the reaction Ir(EtCp)(CO)2* → Ir(CO)2* + (EtCp)* on Ir(111) / harmonic transition-state theory on r²SCAN+rVV10//rev-vdW-DF2 (remark: the same calculation in rev-vdW-DF2 missed its lab check on barriers; an adsorbate's ring lies on the surface, and has nearly left its metal) / 200 °C forward rate constant, log10(k/s⁻¹) 9.0 / 300 °C forward rate constant, log10(k/s⁻¹) 9.7 / 400 °C forward rate constant, log10(k/s⁻¹) 10.2
surface reaction between adsorbed Rh(acac)2 and O yielding Rh(acac)* and CH3C(O)2CHC(CH3)O* at Rh(100), acac: acetylacetonate / harmonic transition-state theory on optB88-vdW//rev-vdW-DF2 (remark: the same calculation in rev-vdW-DF2 missed its lab check on barriers; the barrier may be too low, as DFT didn't follow the whole path; DFT didn't follow the whole path) / log₁₀(k_1/s⁻¹), forward step, per site with θ = 1 for each adsorbed reactant, T = 200 °C -5.0 / log₁₀(k_1/s⁻¹), forward step, per site with θ = 1 for each adsorbed reactant, T = 300 °C -1.6 / log₁₀(k_1/s⁻¹), forward step, per site with θ = 1 for each adsorbed reactant, T = 400 °C 0.8 / log10 k_b (s⁻¹ per site, unit coverages) at 300 °C 3.1